{"formula": "NiCo2SiGe", "sg": "P-6m2", "xc": "HSE06", "lowest zone-center optical phonon frequency (negative if imaginary) [1/cm]": 86.62}